DFT results

EAM (force field) gives MgZrPdAg [F-43m] an isotropic shear modulus μ (Hill approximation) of 29.32 GPa, a VRH-averaged elastic modulus E of 81.38 GPa, a C11 of 130.8 GPa, a C12 of 115.5 GPa, a C44 of 65.46 GPa and a ν_VRH of 0.388.